Simulation summary

Crystal; Symmetry; System; Method; Remark; Result
CdZnTe2; P-4m2; +3% uniaxial strain along [110]; DFT-HSE06; -; volume 32.3 Å³/atom
tetragonal CdSb2; I4_122; -; PET-MAD-S 1.6 (machine-learned potential); -; bulk modulus 32 GPa
Sc2IrCoGa4; Amm2; -1% biaxial strain in the (001) plane; SevenNet-0 (machine-learned potential); -; volume 16.2 Å³/atom
triclinic C4H4TlI3N2; P-1; -1.5% uniaxial deformation along [010]; GW (G₀W₀@r2SCAN); -; theoretical smallest direct gap 3.959 eV
orthorhombic CH4N2Te; P2_12_12; external pressure of 0.5 GPa; DFT (LDA); -; volume 12.0 Å³/atom
tetragonal Al2MgSe2S2; P-4; -; SCAN0; -; theoretical smallest direct gap 5.015 eV
triclinic CdMg2As2O8; P-1; -; AM05; doubtful; hole mass (harmonic mean over directions) 3.485 m_e
hexagonal NbSc2B6; P6/mmm; strained +5.4% in shear between [11-20] and [1-100]; PET-OMAD-S (machine-learned potential); -; "energy relative to the unstrained cell 20.75 meV/atom; shear stress 13.14 GPa"